Q: What does PET-OMat-S (machine-learned potential) give for MgGdFe4 (F-43m) (remark: not the ground state)?
A: The atomic volume is 15.0 A^3/atom.

Q: What does DFT-PBE give for Ti2HfPb3O9 (P4mm, tetragonal)?
A: The calculated E_gap is 1.77 eV.

Task: estimate the SevenNet-l3i5 (machine-learned potential) result for Ti4CN3 (Cmmm) (-0.5% biaxial strain in the (100) plane).
Answer: strain energy per atom 0.820 meV per atom and ⟨σ∥⟩ (tension positive) -2.708 GPa

Q: What does SevenNet-0 (machine-learned potential) give for Hf2ZrCa3O9 (P4/mmm, tetragonal)?
A: The formation energy is -3.22 eV atom⁻¹.